Simulation summary

According to RPBE-D3(0) on r2SCAN+rVV10 geometries, one molecule of HF on a suspended monolayer h-BN membrane lacking one nitrogen atom and the three atoms bonded to it (all 6 pore-rim atoms replaced by oxygen) (remark: r2SCAN+rVV10 missed its lab check on the few such cases measured; partly strain, at r2SCAN+rVV10's lattice constant) has an energy of the penetration transition state with respect to the free gas of 0.395 eV and a translocation barrier measured from the physisorption minimum of 0.79 eV.